r²SCAN+rVV10, against HSE06's band edges gives F on O's site in claudetite (As2O3) in P21/c a dopant donor level below the CBM of 2.27 eV, a defect acceptor level above the valence band edge of 2.91 eV and a trap depth of the deepest defect level, relative to the nearest band edge of 2.27 eV.

a hydrogen-like model (on r²SCAN's band mass) gives a bromine-for-selenium substitution in Cd4Se3S in Pmn21 (remark: a hydrogen-like estimate) a dopant donor level below the CBM of 0.02 eV and a trap depth of the deepest defect level, relative to the nearest band edge of 0.02 eV.

r²SCAN, against HSE06's band edges gives F on O's site in Li2PbO2 in C2/c a dopant donor level below the CBM of 0.84 eV and a trap depth of the deepest defect level, relative to the nearest band edge of 0.84 eV.

a hydrogen-like model (on r²SCAN's band mass) gives a fluorine-for-oxygen substitution in CaTaO2N in P212121 (remark: a hydrogen-like estimate) a dopant donor level below the CBM of 0.00 eV and a trap depth of the deepest defect level, relative to the nearest band edge of 0.00 eV.

a hydrogen-like model (on r²SCAN's band mass) gives a phosphorus-for-silicon substitution in Ge6Si65Sb4 in R3 (remark: a hydrogen-like estimate) a dopant donor level below the CBM of 0.03 eV and a trap depth of the deepest defect level, relative to the nearest band edge of 0.03 eV.

a hydrogen-like model (on r²SCAN's band mass) predicts that a phosphorus-for-silicon substitution in Ru4GeSi5 in Pca21 (remark: a hydrogen-like estimate) has a dopant donor level below the CBM of 0.00 eV and a trap depth of the deepest defect level, relative to the nearest band edge of 0.00 eV.

r²SCAN, against HSE06's band edges gives an indium-for-cadmium substitution in LiCd2GaTe4 in I-4 a dopant donor level below the CBM of 0.31 eV and a trap depth of the deepest defect level, relative to the nearest band edge of 0.31 eV.

r²SCAN, against HSE06's band edges predicts that Sn on In's site in CdIn2SiP4 in I-4 has a dopant donor level below the CBM of 0.34 eV and a trap depth of the deepest defect level, relative to the nearest band edge of 0.34 eV.

a hydrogen-like model (on r²SCAN+rVV10's band mass) predicts that a calcium-for-potassium substitution in Cs3KAu2Br2 in P4/mmm (remark: a hydrogen-like estimate) has a dopant donor level below the CBM of 0.12 eV and a trap depth of the deepest defect level, relative to the nearest band edge of 0.12 eV.

a hydrogen-like model (on r²SCAN+rVV10's band mass) predicts that a chlorine-for-sulfur substitution in Ag4TiSnS6 in P3 (remark: a hydrogen-like estimate) has a dopant donor level below the CBM of 0.01 eV and a trap depth of the deepest defect level, relative to the nearest band edge of 0.01 eV.

a hydrogen-like model (on r²SCAN's band mass) gives a molybdenum-for-niobium substitution in Pb2MgNb2O10 in P21 (remark: a hydrogen-like estimate) a dopant donor level below the CBM of 0.01 eV and a trap depth of the deepest defect level, relative to the nearest band edge of 0.01 eV.

a hydrogen-like model (on r²SCAN+rVV10's band mass) gives a fluorine-for-oxygen substitution in Cd4ZnO5 in I4/m (remark: a hydrogen-like estimate) a dopant donor level below the CBM of 0.00 eV and a trap depth of the deepest defect level, relative to the nearest band edge of 0.00 eV.